DFT results

[HSE06 on r2SCAN geometries] amorphous InGaZnO4 of low density (5.24 g/cm³), In atom (bonded to 6 O; 3.58 Å from the defect) at an O vacancy holding one H (charge +1; as H on metal; the missing O was bonded to 2 In and 1 Ga; nearest metals In at 2.0 Å, Ga at 2.0 Å, In at 2.1 Å, Ga at 3.0 Å and In at 3.5 Å) (remark: such values missed their lab check, which had only other elements; a learned potential made the glass): ¹¹⁵In quadrupolar coupling constant C_Q = 281 MHz